First-principles data

Crystal & Functional & Remark & Result \\
\hline
Zn(0001) on Ta-terminated Ta$_2$N(10$\bar{1}$1) (ε-Fe2N type) & r2SCAN+rVV10 & - & work of separation 3.19 J/m²; work of adhesion (at most twice the metal's surface energy) 1.15 J/m²; contact angle 0 degrees; spacing 1.67 Å \\
orthorhombic PtSi(011) on top of cubic Y$_2$O$_3$(110) & r2SCAN+rVV10 & this method failed a lab check: work of separation & work of separation 1.65 J/m² \\
cubic ScSb(100) on top of monoclinic CuAl(11$\bar{2}$) & r2SCAN+rVV10 & - & work of separation 1.42 J/m²; shortest distance across 2.56 Å; contact potential -0.128 eV \\
Cmcm ZrGe2(021) on R-3m PtCoO2(0001) & r2SCAN+rVV10 & - & work of separation 4.78 J/m²; shortest distance across 2.28 Å; contact potential -0.577 eV \\
Pm-3n Mo3Ge(100) on Pm-3m MgAg(100) & r2SCAN+rVV10 & - & work of separation 2.63 J/m²; shortest distance across 2.59 Å; contact potential -0.176 eV \\
Cmcm ScGe(010) on I-43d Y2C3(110) & r2SCAN+rVV10 & - & work of separation 1.94 J/m²; shortest distance across 2.16 Å; contact potential 0.600 eV \\
tetragonal Cu$_2$WS$_4$(001) on top of trigonal CaSb$_2$O$_6$(10$\bar{1}$2) & r2SCAN+rVV10 & - & work of separation 0.321 J/m²; shortest distance across 2.90 Å; interface dipole -0.722 eV \\
D88 Ti$_5$Si$_3$(10$\bar{1}$0) on top of cubic BaZrO$_3$(110) & r2SCAN+rVV10 & this method failed a lab check: work of separation & work of separation 2.49 J/m² \\